Simulation summary

[PBEsol] Y16Hf15AsO56 in R-3m: formation energy = -3.50 eV atom⁻¹
[r2SCAN] Hf-Zn-Al compound HfZnAl2 in #123: V/N = 16.3 A^3/atom
[HSE06] Rb2ZnSnS4 (rubidium zinc tin sulfide) in #82: magnetic moment per atom = 0.00 Bohr magnetons per atom
[r2SCAN] AsCuSiZr in #129: calculated density = 6.63 g/cc, decomposition energy (negative if stable) = 13 meV atom⁻¹, atomisation energy per atom = 4.95 eV atom⁻¹, D(EF) = 0.15 per eV per atom
[r2SCAN] Sc30Ti6N36H in P1, no spin: calculated density = 4.48 g/cc, atomisation energy per atom = 6.53 eV atom⁻¹, D(EF) = 0.126 per eV per atom
[r2SCAN+rVV10] La4P3Se in #65: magnetic moment per atom = 0.00 Bohr magnetons per atom
[r2SCAN+D4] Ga3AlSe4 (gallium aluminum selenide) in #186: G = 19 GPa, Young's modulus E = 46 GPa
[r2SCAN+rVV10] Ag8MnS8Sn3Te4 in #42: formation energy = -0.24 eV atom⁻¹
[r2SCANh] Bi15ScZr8O40 (bismuth scandium zirconium oxide) in #1: magnetic moment per atom = 0.00 Bohr magnetons per atom
[r2SCAN] Y2AlH2 (yttrium aluminum hydride) in #139: magnetic moment per atom = 0.00 Bohr magnetons per atom
[r2SCAN] CaCuGe3 (calcium copper germanide) in #65, (131)-oriented surface (remark: on (131), N next to Ca, H to Ca and Ge): Ea(NH3* dissociation, r2SCAN) = 1.39 eV, DFT-r2SCAN reaction barrier for NH3 dissociation starting from the free molecule and clean surface = 0.53 eV, energy of the NH3 dissociation transition state with the r2SCAN functional = 0.529 eV
[RPBE] Ti3Zn2N (titanium zinc nitride) in #213, (221)-oriented surface: ΔE_N (RPBE) = -2.69 eV
[r2SCAN] LiSrSb (lithium strontium antimonide) in #62: G = 28 GPa, Young's modulus E = 66 GPa
[HSE06] double perovskite CaO6Sr2Te: electron complexity factor (HSE06) = 1, smallest principal electron effective mass (HSE06) = 0.47 mₑ, maximum eigenvalue of the electron effective mass tensor at the HSE06 level = 0.51 mₑ, minimum vertical separation between the two lowest conduction bands near the CBM (HSE06) = 0.44 eV, assured Nv*K* for electrons (HSE06) = 1, assured HSE06 electron DOS effective mass = 0.48 mₑ
[r2SCAN with the RPA's correction] Li-Pd compound LiPd3 in #221, neutral Pd vacancy: RPA-corrected palladium vacancy formation energy = 1.47 eV
[HSE06 with spin-orbit coupling where it matters, at 300 K] CdBe4Te5 (cadmium beryllium telluride) in #119: density of states effective mass of holes calculated with the HSE06 hybrid functional = 0.39 mₑ
[HSE06] Sr8ZnMn3Ge8O4S24 in I-4: calculated SOC-corrected band gap = 3.37 eV
[HSE06] Cs2CoO3 (cesium cobalt oxide) in #64: calculated Eg = 3.05 eV
[r2SCAN] Br2ClSi in #12: magnetic moment per atom = 0.00 Bohr magnetons per atom
[r2SCAN] Zr-Cu-In compound Zr4Cu2In5 in #10, (100)-oriented surface (remark: on the first side of (100), next to In and Zr): r2SCAN final-state (FS) energy of H2 split into neighbouring adsorbates = -0.99 eV
[r2SCAN] (001)-oriented Ba2BrInO3 surface in #129: γ_surf = 0.09 J m⁻²
[r2SCAN] Mg3Ga2S6 in R3, neutral Mg vacancy: total magnetic moment change ΔM upon vacancy formation = 0.00 Bohr magnetons
[r2SCAN+U] Ca2TaMoO6 (calcium tantalum molybdenum oxide) in #14, (112)-oriented surface: γ_surf = 1.53 J m⁻²
[r2SCAN+U] Fe23O25 in P-1: calculated density = 5.63 g/cc, decomposition energy (negative if stable) = 46 meV atom⁻¹; vs experiment: Fe0.92O (alloy, wustite, NaCl type, Fm-3m): density = 5.624 g/cm³